formula	system	theory	remark	segregation energy from the eighth atomic layer to the top atomic layer, with that site's H gone to the gas as ½ H2 (negative if favourable) [eV]
H-covered diamond(111)	neutral N atom on C's site, 0.88 nm² cell	HSE06-D3(BJ)//r²SCAN+rVV10	r2SCAN+rVV10 missed its lab check; a carrier lies partly on the slab's underside; a state is metallic, and so sensitive to the k-mesh; its electronic state is in doubt; may include the trapping of the dopant's carrier	-2.96